First-principles data

crystal  theory  remark  result  expt.
Ba3In2O6(001) (I4/mmm) covered by SrMg(100) (Pm-3m)  r2SCAN+rVV10 with HSE06 band edges  this method failed a lab check: a barrier's change between two metals on one substrate  electron Schottky barrier -0.382 eV; hole Schottky barrier 2.50 eV  -
Td-MoTe2/single-layer hafnium disulfide  r2SCAN+rVV10 with HSE06 band edges  this method failed a lab check: a barrier's change between two contacts, against spectra  electron Schottky barrier 0.264 eV; hole Schottky barrier 1.79 eV  -
Ga2AsP(100) (P-4m2) [zincblende (110)] covered by titanium carbide (100) (Fm-3m), fit 3  r2SCAN+rVV10 with HSE06 band edges  this method failed a lab check: a barrier's change between two metals on one substrate  electron Schottky barrier 0.941 eV; hole Schottky barrier 0.819 eV  -
Bi2MoO6(110) (Pca21) covered by indium(101) (I4/mmm)  r2SCAN+rVV10 with HSE06 band edges  this method failed a lab check: a barrier's change between two metals on one substrate  electron Schottky barrier 0.109 eV; hole Schottky barrier 2.94 eV  -
Al0.7B0.3O1.5/gallium nitride heterojunction  r2SCAN with hybrid band edges  a learned potential made the glass; this method failed a lab check: barrier for electrons  conduction band lineup (insulator measured from the semiconductor) 3.35 eV  -
antimony selenide (101) (Pnma) covered by titanium disilicide (021) (Cmcm)  r2SCAN+rVV10 with HSE06 band edges  this method failed a lab check: a barrier's change between two metals on one substrate  electron Schottky barrier 0.345 eV; hole Schottky barrier 0.996 eV  -
ruthenium monosilicide (100) (P213) covered by AuSn4(010) (Ccce)  r2SCAN+rVV10 with HSE06 band edges  this method failed a lab check: a barrier's change between two metals on one substrate  electron Schottky barrier 0.417 eV; hole Schottky barrier 0.279 eV  -
nickel(001) coating on alumina(100) (β-gallia structure)  r2SCAN+rVV10 with HSE06 band edges  -  electron Schottky barrier 2.44 eV  Ni on Al2O3 (amorphous): Schottky barrier for electrons = 3.5 eV (ALD film on (100) Si, not crystallized, internal photoemission)
silver aluminate (11-20) (P63/mmc) covered by lanthanum(0001) (P63/mmc)  r2SCAN+rVV10 with HSE06 band edges  this method failed a lab check: a barrier's change between two metals on one substrate  electron Schottky barrier 0.656 eV; hole Schottky barrier 2.22 eV  -
CaMg2Sb2(0001) (P-3m1) covered by Zr9S2(101) (I41/amd)  r2SCAN+rVV10 with HSE06 band edges  this method failed a lab check: a barrier's change between two metals on one substrate  electron Schottky barrier 0.402 eV; hole Schottky barrier 0.772 eV  -
tellurium(10-10) (P3121) covered by V3B2(100) (P4/mbm)  r2SCAN+rVV10 with HSE06 band edges  this method failed a lab check: a barrier's change between two metals on one substrate  electron Schottky barrier 0.250 eV; hole Schottky barrier 0.162 eV  -
tellurium(10-10) (P3121) covered by scandium monogermanide (001) (Cmcm)  r2SCAN+rVV10 with HSE06 band edges  this method failed a lab check: a barrier's change between two metals on one substrate  electron Schottky barrier 0.438 eV; hole Schottky barrier -0.0264 eV  -